DFT results

non-crystalline In-Zn oxide of metal composition In:Zn = 1:3, Zn atom (bonded to 4 O; to 5 O without the defect; 2.22 Å from the defect) at an O vacancy (charge 0; the missing O was bonded to 2 In and 2 Zn; nearest metals Zn at 1.6 Å, In at 2.0 Å, Zn at 2.2 Å, In at 2.6 Å and Zn at 2.7 Å)
functional: HSE06 on r2SCAN geometries
remark: such values missed their lab check; a learned potential made the glass; it may ionize in a larger cell
⁶⁷Zn NQCC (C_Q): -13.6 MHz

amorphous In-Ga-Zn-O (In:Ga:Zn = 2:1:3), Zn atom (bonded to 4 O; to 5 O without the defect; 3.66 Å from the defect) at interstitial H (charge +1; as a hydroxyl; nearest metals Zn at 2.3 Å, In at 2.3 Å, Zn at 2.4 Å, Ga at 2.7 Å and Zn at 3.0 Å)
functional: LAK on r2SCAN geometries
remark: such values missed their lab check; a learned potential made the glass
⁶⁷Zn NQCC (C_Q): -19.3 MHz

amorphous In-Ga-Zn oxide (In:Ga:Zn = 4:2:3), Zn atom (bonded to 4 O at 1.88 to 2.15 Å), defect-free, quenched sample 5
functional: r2SCAN
remark: such values missed their lab check; a learned potential made the glass
⁶⁷Zn NQCC (C_Q): -29.3 MHz
η (EFG): 0.43

a-InGaZnO$_4$ obtained at a quenching rate of 270 K ps⁻¹, Zn atom (bonded to 3 O at 1.85 to 1.96 Å), no defects, quench #2
functional: r2SCAN
remark: such values missed their lab check; a learned potential made the glass
⁶⁷Zn NQCC (C_Q): 53.2 MHz
η (EFG): 0.43

non-crystalline In-Zn oxide of metal composition In:Zn = 2:1, Zn atom (bonded to 5 O; 3.60 Å from the defect) at interstitial H (charge -1; as a hydroxyl; nearest metals Zn at 2.2 Å, In at 2.6 Å, Zn at 2.9 Å, In at 3.1 Å and In at 3.1 Å)
functional: r2SCAN
remark: such values missed their lab check; a learned potential made the glass; the structure isn't a minimum in HSE06; it may ionize in a larger cell; metals trap two of the electrons, and in HSE06 such forms are almost never as stable as charge +1; includes a lasting rearrangement of the glass
⁶⁷Zn NQCC (C_Q): 12.7 MHz
η (EFG): 0.50

amorphous In-Zn oxide (In:Zn = 1:2), Zn atom (bonded to 4 O at 1.95 to 1.99 Å), defect-free, quenched sample 2
functional: r2SCAN with semicore states
remark: such values missed their lab check; a learned potential made the glass
⁶⁷Zn NQCC (C_Q): 9.9 MHz

amorphous In-Ga-Zn-O (In:Ga:Zn = 2:2:1), Zn atom (bonded to 4 O at 1.96 to 2.06 Å), no defects, quench #2
functional: HSE06 on r2SCAN geometries
remark: such values missed their lab check; a learned potential made the glass
⁶⁷Zn NQCC (C_Q): 13.5 MHz

amorphous In-Ga-Zn oxide (In:Ga:Zn = 1:1:4), Zn atom (bonded to 4 O; 3.94 Å from the defect) at interstitial H (charge -1; as a hydroxyl; nearest metals Zn at 2.5 Å, Zn at 2.6 Å, In at 2.7 Å, In at 2.8 Å and Zn at 2.9 Å)
functional: LAK on r2SCAN geometries
remark: such values missed their lab check; a learned potential made the glass; it may ionize in a larger cell; metals trap two of the electrons, and in HSE06 such forms are almost never as stable as charge +1
⁶⁷Zn NQCC (C_Q): -24.6 MHz

amorphous In-Ga-Zn oxide (In:Ga:Zn = 5:1:6), Zn atom (bonded to 4 O; 3.64 Å from the defect) at interstitial H (charge +1; as a hydroxyl; nearest metals Zn at 2.6 Å, Zn at 2.6 Å, In at 2.6 Å, Zn at 2.8 Å and Zn at 2.8 Å)
functional: LAK on r2SCAN geometries
remark: such values missed their lab check; a learned potential made the glass; includes a lasting rearrangement of the glass
⁶⁷Zn NQCC (C_Q): 21.0 MHz

amorphous In-Ga-Zn-O (In:Ga:Zn = 3:1:2), Zn atom (bonded to 5 O at 1.93 to 2.26 Å), no defects, quench #6
functional: HSE06 on r2SCAN geometries
remark: such values missed their lab check; a learned potential made the glass
⁶⁷Zn NQCC (C_Q): 14.6 MHz

non-crystalline Ga-Zn oxide of metal composition Ga:Zn = 1:1, Zn atom (bonded to 4 O; 3.65 Å from the defect) at an O vacancy holding one H (charge -1; as H on metal; the missing O was bonded to 2 Ga and 2 Zn; nearest metals Ga at 1.5 Å, Ga at 1.6 Å, Zn at 1.9 Å, Zn at 2.4 Å and Zn at 2.9 Å)
functional: r2SCAN
remark: such values missed their lab check; a learned potential made the glass; metals trap two of the electrons, and in HSE06 such forms are almost never as stable as charge +1
⁶⁷Zn NQCC (C_Q): -21.9 MHz
η (EFG): 0.35

non-crystalline In-Zn oxide of metal composition In:Zn = 1:1, Zn atom (bonded to 4 O; to 5 O without the defect; 2.93 Å from the defect) at interstitial H (charge -1; as H on metal; nearest metals In at 1.8 Å, Zn at 1.9 Å, In at 2.5 Å, In at 2.8 Å and Zn at 2.8 Å)
functional: r2SCAN
remark: such values missed their lab check; a learned potential made the glass; usually not the lowest form at this charge
⁶⁷Zn NQCC (C_Q): 18.4 MHz
η (EFG): 0.63